According to DFT (LDA), the neutral point defect S<sub>i</sub> in ZrTiS<sub>4</sub> (P-3m1) (supercell size: 24 atoms) (remark: doubtful) has a calculated widest gap near the Fermi level of 0.358 eV.